Computed values

LAK on r2SCAN geometries predicts that an O atom (bonded to 1 In, 1 Ga and 1 Zn at 1.87 to 2.12 Å) in melt-quenched amorphous InGaZnO4 (quench rate 3 K/ps) (melt-quench model no. 3, without defects) (remark: such values missed their lab check; a learned potential made the glass) has a C_Q(¹⁷O) of 3.12 MHz.